Computed values

- corundum (Al2O3), C(Al)-Si(Al) pair, charge +1, spin 1/2, about C3 symmetry, nucleus: Al with 6 O at 1.84 to 1.97 Å, 2.84 Å from the atom with the most spin, mean of 3 alike: DFT-HSE06 (remark: the isotropic part lacks core polarization) ²⁷Al isotropic hyperfine coupling constant 2.55 MHz, b(²⁷Al) = (A∥ − A_iso)/2 0.96 MHz